Cs2MoF5 in P4/mmm, -1.5% biaxial strain in the (001) plane / PBEsol+DMFT (remark: not the ground state) / largest long-lived d-shell local moment in the paramagnetic state: 2.852 μ_B / largest instantaneous d-shell magnetic moment: 2.949 μ_B
Pd5MnP in P4/mmm / r²SCAN / formation energy from the elements: -0.54 eV atom⁻¹
AlInMgO4 in R3m / MACE-MPA-0 (machine-learned potential) / atomic volume: 11.5 Å3/atom
Mg3PdIr2 in Cmmm / SevenNet-0 (machine-learned potential) / incompressibility: 127 GPa